Task: estimate the MACE-MPA-0 (machine-learned potential) result for HfZrAs2S2 (space group #44) (remark: without LO-TO splitting).
Answer: highest optical phonon frequency at Γ 305 1/cm

Q: What does EAM (force field) give for Ti2Co3Al2 (space group #160) (remark: doubtful: it relaxed to a cell whose proportions differ from the given one's by over 8%; without LO-TO splitting)?
A: The highest optical phonon frequency at Γ is 306 1/cm.

Task: estimate the EAM (force field) result for TiTa2W8 (space group #12) (remark: without LO-TO splitting).
Answer: highest optical phonon frequency at Γ 283 1/cm

Task: estimate the PBEsol result for ZrTaN3 (space group #62) (remark: without LO-TO splitting).
Answer: highest optical phonon frequency at Γ 756 1/cm

Q: What does SevenNet-0 (machine-learned potential) give for La2Al2Se (space group #166) (remark: without LO-TO splitting)?
A: The highest optical phonon frequency at Γ is 360 1/cm.

Q: What does PBEsol give for HfCu2Al (space group #194) (remark: without LO-TO splitting)?
A: The highest optical phonon frequency at Γ is 335 1/cm.

Task: estimate the PET-OMAD-S (machine-learned potential) result for Au2Ag3 (space group C2/m) (remark: without LO-TO splitting).
Answer: highest optical phonon frequency at Γ 151 1/cm

Task: estimate the SevenNet-0 (machine-learned potential) result for PdAsO4 (space group #109) (remark: without LO-TO splitting).
Answer: highest optical phonon frequency at Γ 632 1/cm

Q: What does vdW-DF-C09 give for MgMoF6 (space group #12) (remark: without LO-TO splitting)?
A: The highest optical phonon frequency at Γ is 623 1/cm.

Q: What does PET-OMat-S (machine-learned potential) give for Ba2AuN2 (space group #15) (remark: without LO-TO splitting)?
A: The highest optical phonon frequency at Γ is 1331 1/cm.

Q: What does EAM (force field) give for Pt4PdAu (space group #123) (remark: without LO-TO splitting)?
A: The highest optical phonon frequency at Γ is 180 1/cm.

Task: estimate the PBEsol result for MgLaSn (space group P4/nmm) (remark: without LO-TO splitting).
Answer: highest optical phonon frequency at Γ 239 1/cm